Within r²SCAN+rVV10, Al(111)-supported Pd4 cluster (most stable 3D or vertical isomer) is found to have a minimum intra-cluster Pd-Pd bond length of 2.62 Å, a distance to the nearest surface Al atom of 2.38 Å, a total Hirshfeld spin moment of the cluster of 0.0 μB and a cluster adhesion energy referenced to the unrelaxed gas-phase cluster in its supported shape (positive means bound) of 10.23 eV.